First-principles data

Formula  System  Method  Remark  Result
Ir(acac)(CO)$_{2}$ on Ir(211) pre-covered with 7.7 O atoms per nm²  1.82 nm² cell, acac: acetylacetonate  optB88-vdW//rev-vdW-DF2  the same calculation in rev-vdW-DF2 missed its lab check on clean surfaces; an adsorbed state may be short-lived; it may split as it lands  adsorption energy (negative values indicate binding) -1.24 eV; weakening of adsorption relative to the clean surface (positive if weaker) 3.00 eV
HCOOH adsorbed on Ru(0001) precovered with 5.9 O per nm²  1.02 nm² cell  optB88-vdW//rev-vdW-DF2  the same calculation in rev-vdW-DF2 missed its lab check on clean surfaces  adsorption energy (negative values indicate binding) -1.05 eV; weakening of adsorption relative to the clean surface (positive if weaker) -0.18 eV
CH3CH(CH3)NCHCH3 adsorbed on Al-terminated NiAl(100)  -  optB88-vdW//rev-vdW-DF2  the same calculation in rev-vdW-DF2 missed its lab check  adsorption energy (negative values indicate binding) -2.54 eV; formation energy taking CH$_{4}$(g), NH$_{3}$(g) and H$_{2}$(g) as reference states 1.93 eV
ZnEt2 adsorbed on GaN(10-10), with one F on each top Ga and one H on each top N  coverage 1.01 per nm², intact  r2SCAN+rVV10  not checked against measurements  E$_{ads}$ (negative for stable adsorption) -0.90 eV
SiH2I2 adsorbed on Si-terminated C54-TiSi2(111) precovered with 3.9 (Cp) per nm²  1.82 nm² cell  rev-vdW-DF2  this method missed its lab check on clean surfaces; an adsorbed state may be short-lived; it may split as it lands; the layer has a lower arrangement that the search missed  adsorption energy (negative values indicate binding) -0.48 eV
adsorbed CF$_{3}$CHCHC(CF$_{3}$)O on θ-CuAl$_{2}$(101) with mixed Al/Cu termination  -  r2SCAN+rVV10//rev-vdW-DF2  the same calculation in rev-vdW-DF2 missed its lab check; the surface itself rearranges  adsorption energy (negative values indicate binding) -2.52 eV; formation energy (gas-phase reference states: H$_{2}$O, CH$_{4}$, HF, H$_{2}$) 7.85 eV
iPrOH adsorbed on amorphous HfO2 with 6.7 F per nm²  coverage 0.84 per nm², intact  r2SCAN+rVV10  not checked against measurements; one small patch, and a learned potential made the glass; the surface is metastable, as it has a lower form; a bond of the surface opens  E$_{ads}$ (negative for stable adsorption) -1.66 eV
atomic Cl on NbSi$_{2}$(10$\bar{1}$2), Si termination, precovered by 5.2 Cl per nm²  1.53 nm² cell  r2SCAN+rVV10//rev-vdW-DF2  the same calculation in rev-vdW-DF2 missed its lab check on clean surfaces  adsorption energy (negative values indicate binding) -3.50 eV; weakening of adsorption relative to the clean surface (positive if weaker) 0.31 eV
atomic I adsorbed on Co/Si-terminated CoSi(100) precovered with 0.6 iPr-dad per nm²  1.56 nm² cell, iPr-dad: 1,4-diisopropyl-1,4-diazabutadiene  rev-vdW-DF2  this method missed its lab check on clean surfaces  adsorption energy (negative values indicate binding) -2.89 eV
CH$_{3}$N(CH$_{3}$)CH$_{2}$CHNCH$_{3}$* on Al-terminated Ni$_{2}$Al$_{3}$(10$\bar{1}$1)  -  optB88-vdW//rev-vdW-DF2  the same calculation in rev-vdW-DF2 missed its lab check  adsorption energy (negative values indicate binding) -3.16 eV; formation energy taking CH$_{4}$(g), NH$_{3}$(g) and H$_{2}$(g) as reference states 2.77 eV
AlH(CH$_{3}$)$_{2}$ adsorbed on the Al-terminated (110) face of Al$_{3}$Ta after preadsorption of 8.6 CH$_{3}$O species per nm²  1.4 nm² cell  rev-vdW-DF2  this method missed its lab check on clean surfaces; the surface itself rearranges; the layer rearranges into a higher form than its reference, and a lower one may exist; an adsorbed state may be short-lived; the layer has a lower arrangement that the search missed  adsorption energy (negative values indicate binding) -0.56 eV
SiH$_{4}$ adsorbed on the (211) face of rhodium with an existing adlayer of 1.7 acac/nm²  1.78 nm² cell, acac: acetylacetonate  optB88-vdW//rev-vdW-DF2  the same calculation in rev-vdW-DF2 missed its lab check on clean surfaces; an adsorbed state may be short-lived; only a state on top of the layer, and a chemisorbed one may have been missed; it may split as it lands  adsorption energy (negative values indicate binding) -0.34 eV
Ru(CO)$_{5}$ adsorbed on the Al-terminated (100) face of RuAl after preadsorption of 3.1 CH$_{3}$CH(CH$_{2}$)CH$_{3}$ species per nm²  1.61 nm² cell  r2SCAN+rVV10//rev-vdW-DF2  the same calculation in rev-vdW-DF2 missed its lab check on clean surfaces  adsorption energy (negative values indicate binding) -1.90 eV; weakening of adsorption relative to the clean surface (positive if weaker) 0.40 eV
ZrCp(NMe2)3 adsorbed on bare GaAs(110)  coverage 0.74 per nm², intact  rev-vdW-DF2//r2SCAN+rVV10  the same calculation in r2SCAN+rVV10 missed its lab check  E$_{ads}$ (negative for stable adsorption) -1.17 eV
Al(CH$_{3}$)$_{3}$ adsorbed on Al/Cu-terminated η2-CuAl(001) (axes b < c < a)  -  rev-vdW-DF2  this method missed its lab check  adsorption energy (negative values indicate binding) -1.25 eV; formation energy w.r.t. Al(s) + CH$_{4}$(g) + H$_{2}$(g) 0.75 eV
SiH$_{3}$Cl adsorbate on a NiSi(111) slab with Ni/Si termination and 1.9 preadsorbed C5H5 per nm²  1.54 nm² cell  r2SCAN+rVV10//rev-vdW-DF2  the same calculation in rev-vdW-DF2 missed its lab check on clean surfaces; an adsorbed state may be short-lived  adsorption energy (negative values indicate binding) -0.63 eV
MoO$_{2}$Cl$_{2}$ on the clean TiO$_{2}$-terminated tetragonal SrTiO$_{3}$(001) surface  coverage 0.83 per nm², intact  HSE06-D3//r2SCAN+rVV10  not checked against measurements; the real surface's reconstruction is left out; at best metastable, as a reacted form is lower in r2SCAN+rVV10  E$_{ads}$ (negative for stable adsorption) -3.09 eV
EtOH adsorbed on bare anatase TiO2(001)  coverage 0.78 per nm², intact  r2SCAN+rVV10  the real surface's reconstruction is left out; the surface is metastable, as it has a lower form; at best metastable, as a reacted form is lower in r2SCAN+rVV10; a bond of the surface opens  E$_{ads}$ (negative for stable adsorption) -1.19 eV
CHF3 adsorbed on bare wurtzite ZnO(10-10)  coverage 0.75 per nm², intact  RPBE-D3//r2SCAN+rVV10  not checked against measurements  E$_{ads}$ (negative for stable adsorption) -0.38 eV